DFT results

Compound & Space group & Case & Theory & Electron effective mass m* [m₀] \\
\hline
LaYAl$_{2}$O$_{6}$ & I-42m, No. 121 & uniaxially strained by -1.6% along [100] & r2SCAN meta-GGA & 0.63 \\